First-principles data

Task: estimate the DFT (r2SCAN) result for Cl substituting for O (site 3 of 6) in monoclinic Ti$_{2}$ZrPb$_{3}$O$_{9}$ [Cm] (1 in 18) (remark: doubtful: it includes the strain energy of another functional's geometry).
Answer: ΔE$_{sub}$ 3.08 eV

Q: What does revPBE give for O substituting for N (site 2 of 4) in monoclinic GaSc$_{4}$YN$_{6}$ [P2/m] (1 in 12) (remark: doubtful: it includes the strain energy of another functional's geometry)?
A: The ΔE$_{sub}$ is -3.17 eV.

Q: What does DFT-PBEsol give for Co substituting for Pd in LiPd2Sn [Fm-3m] (1 in 16)?
A: The ΔE$_{sub}$ is 1.41 eV.

Task: estimate the PET-OMAD-S+D3(BJ) (machine-learned potential) result for As substituting for S (4-fold site) in monoclinic PbSbS$_{2}$Br [C2/m] (1 in 12).
Answer: ΔE$_{sub}$ 1.62 eV

Q: What does r2SCAN+rVV10 give for Bi substituting for Ge in ThGeSe [I4/mmm] (1 in 10)?
A: The ΔE$_{sub}$ is 0.34 eV.

Task: estimate the DFT-PBE result for Bi substituting for Ge (site 5 of 6) in SiGe [P3m1] (1 in 18) (remark: doubtful: it includes the strain energy of another functional's geometry).
Answer: ΔE$_{sub}$ 1.57 eV

Task: estimate the DFT (r2SCAN) result for Mo substituting for Hf in trigonal TiZrHfN$_{3}$ [P3m1] (1 in 4) (remark: doubtful: it includes the strain energy of another functional's geometry).
Answer: ΔE$_{sub}$ 3.05 eV

Q: What does DFT-PBEsol give for Cl substituting for S (site 2 of 4) in monoclinic SnZnCs$_{6}$S$_{6}$ [Cm] (1 in 12)?
A: The ΔE$_{sub}$ is -0.16 eV.

Task: estimate the PET-OMAD-S (machine-learned potential) result for Zn_In (site 1 of 2) in In2GaAlSb4 [P3m1] ((0001) biaxial strain ε∥ = -2.4% (ordered-cell indexing), 1 of 8 sublattice sites).
Answer: ΔE$_{sub}$ 0.11 eV

Task: estimate the SevenNet-l3i5 (machine-learned potential) result for La substituting for Hf (site 3 of 3) in HfSiC2 [P3m1] (1 in 12).
Answer: ΔE$_{sub}$ 2.21 eV

Q: What does PET-MAD-S 1.6 (machine-learned potential) give for N substituting for H (next to 2 Ga, 2 H and 1 Zr) in monoclinic GaZrH$_{3}$ [C2/c] (1 in 18)?
A: The ΔE$_{sub}$ is 0.36 eV.

Task: estimate the DFT (r2SCAN) result for Sr substituting for Y in tetragonal yttrium oxide chloride [P4/nmm] (1 in 8).
Answer: ΔE$_{sub}$ 4.14 eV

Task: estimate the RPBE result for Sb substituting for S in a sheet of tungsten disulphide (under -2% of biaxial strain in its plane, 1 in 24) (remark: doubtful: it includes the strain energy of another functional's geometry).
Answer: ΔE$_{sub}$ 2.54 eV

Q: What does DFT-PBEsol give for Hf substituting for Ti in LiLaTi2O6 [Pmm2] (1 in 8)?
A: The ΔE$_{sub}$ is -0.54 eV.

Task: estimate the PET-OMAD-S (machine-learned potential) result for Sn substituting for Sb in trigonal Ga$_{3}$As$_{2}$Sb [P3m1] (1 in 4).
Answer: ΔE$_{sub}$ 0.68 eV

Task: estimate the DFT (LDA) result for Al substituting for Sn in SnSi3 [R-3m] (1 in 8) (remark: doubtful: it includes the strain energy of another functional's geometry).
Answer: ΔE$_{sub}$ -0.08 eV

Task: estimate the DFT (r2SCAN) result for Si substituting for Sb in trigonal Ge$_{2}$SbGaTe$_{4}$Se [P3m1] (1 in 4) (remark: doubtful: it includes the strain energy of another functional's geometry).
Answer: ΔE$_{sub}$ 0.65 eV

Q: What does DFT-PBEsol give for P substituting for S in trigonal Zn$_{2}$Mg$_{2}$SSe$_{3}$ [P3m1] (1 in 4)?
A: The ΔE$_{sub}$ is 3.16 eV.

Task: estimate the DFT (r2SCAN) result for Sn substituting for Sb (site 2 of 2) in rhombohedral Ga$_{2}$AsSb [R3m] (1 in 8) (remark: doubtful).
Answer: ΔE$_{sub}$ 0.70 eV

Task: estimate the DFT-PBEsol result for Se substituting for P (site 3 of 3) in monoclinic Ga$_{2}$PAs [C2] (1 in 9) (remark: doubtful: it includes the strain energy of another functional's geometry).
Answer: ΔE$_{sub}$ 0.47 eV

Task: estimate the SevenNet-l3i5+D3(BJ) (machine-learned potential) result for Nb substituting for Ti (site 1 of 3) in monoclinic Ti$_{3}$HfO$_{8}$ [Cm] (1 in 9).
Answer: ΔE$_{sub}$ 1.55 eV

Q: What does DFT (r2SCAN) give for As substituting for Te (next to 3 Bi) in a sheet of GeBi$_{2}$Te$_{4}$ (1 in 16) (remark: doubtful: it includes the strain energy of another functional's geometry)?
A: The ΔE$_{sub}$ is 0.80 eV.

Task: estimate the DFT-PBEsol result for Sn substituting for Si (next to 5 Si, 1 Ta and 4 W) in TaW3Si8 [Cmmm] (1 in 24).
Answer: ΔE$_{sub}$ 2.07 eV

Task: estimate the DFT (r2SCAN) result for Mg substituting for Na in antifluorite disodium oxide (1 in 32).
Answer: ΔE$_{sub}$ -0.31 eV